Simulation summary

Crystal; Case; Method; Remark; Minimum segregation energy over all sites, relative to a substitutional site in bulk Mo (negative if bound) [eV]
Cr at the Σ13 (510)[001] symmetric tilt grain boundary in bcc Mo; one solute atom per 0.76 nm²; r²SCAN; this method missed its lab check; -0.48